First-principles data

[HISS+SOC] NaSrAs(110) surface [F-43m, #216], 7.6 Å thick layer: computed bandgap energy = 1.33 eV
[HSE06] FeCo2Pt, (100) film, about 7 Å thick, with Mn for the outermost Fe: computed bandgap energy = 0.00 eV